DFT results

* amorphous HfO₂ surface with an OH density of 6.7 nm⁻², reaction C4H11O3Si* + H* → C4H10 + H2O3Si* at a full inhibitor layer of butyltrihydroxysilane (bound by Si(nBu)(OH)3 + OH* → SiC4H11O3* + H2O; 4.2 per nm²), 1.19 nm² supercell: transition-state theory on ωB97M-V//r²SCAN+rVV10 (remark: r2SCAN+rVV10 missed its lab check on layers' densities and losses; a higher saddle may lie on the way; one patch of a glass that a learned potential made; other bonds change too; with estimated vibrations) log10(kf/s⁻¹) at 250 °C -17.4